DFT results

At the DFT-r2SCAN level, Ag₂SrGeS₄ (I222) shows a formation energy per atom of -0.9 eV atom⁻¹.
According to r2SCAN+rVV10, beryllium hydrogencarbonate (Be(HCO₃)₂) (C2/c) has a formation energy per atom of -1.6 eV atom⁻¹.
According to DFT-r2SCAN, Al₃₁MnO₄₇F (P1) has a formation energy per atom of -3.2 eV atom⁻¹.
At the B3LYP level, Ca26ZrC27Se9 (P-6m2) shows a formation energy per atom of -0.8 eV atom⁻¹.
According to DFT-r2SCAN, AlCoBeO₄ (Pnma) has a formation energy per atom of -2.5 eV atom⁻¹.
At the DFT-r2SCAN level, Ga₃Bi₂Ac₃O₁₂ (Ia3̄d) shows a formation energy per atom of -2.5 eV atom⁻¹.
According to r2SCAN+rVV10, GaScS₃ (P3c1) has a formation energy per atom of -1.5 eV atom⁻¹.
According to DFT-r2SCAN, InNiTb (P6̄2m) has a formation energy per atom of -0.6 eV atom⁻¹.